Simulation summary

When MnFe2Co3 (1 0 0) (space group Cmmm) (8.3 Å slab) is calculated with DFT-PBEsol, the surface energy γ is 2.84 J m⁻².

When LuAgTe2 (10-10) (space group P-3m1) (11.1 Å slab) is calculated with HSE12s (remark: doubtful: it includes the strain energy of another functional's geometry), the surface energy γ is 0.48 J m⁻².

We ran DFT (r2SCAN) on the (100) surface of CrRu3 (space group Imm2) (5.3 Å film) (remark: doubtful: a missing or small moment may come from starting with too little spin, or none) and found that its surface energy γ is 3.28 J m⁻².

When the (100) surface of CeOBiS2 (space group P4/nmm) (8.0 Å film) is calculated with PET-OMat-S (machine-learned potential), the surface energy γ is 0.43 J m⁻².

When ordered Hg0.6Zn0.4Te (1 0 0) (space group C2) (5.0 Å slab) is calculated with r2SCAN+D3(BJ), the surface energy γ is 0.42 J m⁻².

We ran DFT (LDA) on HgZn3S3Te (11-20) (space group P3m1) (4.0 Å slab) (remark: doubtful: it includes the strain energy of another functional's geometry) and found that its surface energy γ is 0.30 J m⁻².

We ran hybrid DFT (HSE06) on Y2IrSi2 (1 0 0) (space group P4/mbm) (6.4 Å slab) (remark: doubtful: it includes the strain energy of another functional's geometry) and found that its surface energy γ is 1.67 J m⁻².

When VW2GeSi5 (0 1 0) (space group Fmm2) (20.4 Å slab) is calculated with hybrid DFT (HSE06) (remark: doubtful: it includes the strain energy of another functional's geometry), the surface energy γ is 2.67 J m⁻².

When MgCu2Zn4 (0001) (space group R-3m) (12.4 Å slab) is calculated with SevenNet-0 (machine-learned potential), the surface energy γ is 1.02 J m⁻².

When Co3Al4 (10-11) (space group R-3m) (6.8 Å slab) is calculated with EAM (force field), the surface energy γ is 2.42 J m⁻².

When Ba2Pt6GeAs (11-20) (space group R-3m) (10.0 Å slab) is calculated with PET-MAD-S 1.6 (machine-learned potential), the surface energy γ is 0.99 J m⁻².

When Pd2B (0 0 1) (space group Pnnm) (6.2 Å slab) is calculated with BEEF-vdW (remark: doubtful: it includes the strain energy of another functional's geometry), the surface energy γ is 1.84 J m⁻².